DFT results

compound; system; method; remark; Cu 2p3/2 core-level binding energy (CLBE, Fermi-level reference, aligned to one measured peak) [eV]; Cu 2p3/2 CLS relative to the substrate component [eV]
uncovered (111) face of copper; "surface Cu atom (bonded to 9 Cu, and to N of the adsorbate; 0.3 Å above the adsorbate-free surface's top heavy atom) beside intact adsorbed SiMe3(NMe2), θ = 1.14 nm⁻²"; RPBE ΔSCF on r2SCAN+rVV10 geometries; its lab check passed, but had no case like this; 932.38; -0.43